Simulation summary

Q: What does r²SCAN+rVV10 give for the reaction O-H* + Ru(EtCp)2 → O-Ru(EtCp)* + EtCpH (Ru(EtCp)2 = bis(ethylcyclopentadienyl)ruthenium) at a full inhibitor layer of pivalic acid (bound by tBuCOOH + OH* → C5H9O2* + H2O; 0.7 per nm²) on SiOCH, modeled as methylated amorphous SiO$_{2}$ with 2.8 Si-CH$_{3}$ and 1.4 OH per nm² (supercell area of 1.45 nm²) (remark: one patch of a glass that a learned potential made; the slab may have a lower form)?
A: The length of the reacting H–C bond in the transition-state structure is 1.36 angstrom, the length of the reacting Ru–O bond in the transition-state structure is 2.14 angstrom, the length of the reacting O–H bond in the transition-state structure is 1.26 angstrom, the reacting Ru-C distance at the transition state, shortest of 5 is 2.16 angstrom and the transition-state Ru···C separation, maximum of 5 reacting pairs is 3.01 angstrom.